Simulation summary

Task: estimate the r2SCAN+rVV10 result for a surface Pt atom (bonded to 9 Pt, and to C of the adsorbate; 0.2 Å above the adsorbate-free surface's top heavy atom; one of 3 alike) beside the adsorbed product of the step CCTBA → CO* + C11H10Co2O5* (CCTBA dissociates at its Co-C bond) on bare Pt(111) (coverage 0.94 per nm²) (remark: the program warned about the relaxation's electronic state; the product may have lower forms).
Answer: shortest bond length Pt-Pt 2.71 Å, longest bond length Pt-Pt 2.99 Å and bond length Pt-C (to the adsorbate) 1.97 Å